| compound | case | method | remark | E_TS − E_IS, with the adsorbed reactant as initial state [eV] |
|---|---|---|---|---|
| dissociation step O2(a) → 2 O(a) over Ru(0001) with a Cp ligand density of 1.3 nm⁻² | 1.59 nm² of surface per periodic cell | r2SCAN+rVV10//rev-vdW-DF2 | the same calculation in rev-vdW-DF2 missed its lab check on clean surfaces' barriers; an adsorbed state may be short-lived; it may split as it lands | 0.03 |
| the reaction CHCHCHCHCHCH* → CHCHCHCH* + C2H2* on Mo(110) | - | r2SCAN+rVV10//rev-vdW-DF2 | the same calculation in rev-vdW-DF2 missed its lab check | 0.52 |